| Crystal | Symmetry | System | Method | Remark | Substitution energy [eV] |
|---|---|---|---|---|---|
| Nb3Se4 (niobium selenide) | #176 | point defect Te(Se) (6-fold site), 1 in 24 | LDA | doubtful: it includes the strain energy of another functional's geometry | 1.41 |
| K2PbHgCl6 | R3 | Rb substituting for K (site 2 of 2), 1 in 6 | HSE06 | - | -0.03 |
| CaAg2Se2 (calcium silver selenide) | #164 | point defect In(Ca), 1 in 6 | HSE06 | doubtful: it includes the strain energy of another functional's geometry | 3.92 |
| Nb-Cu-Zn compound NbCu2Zn3 | #123 | point defect Cd(Zn) (14-fold site), 1 in 12 | r2SCAN | - | 0.52 |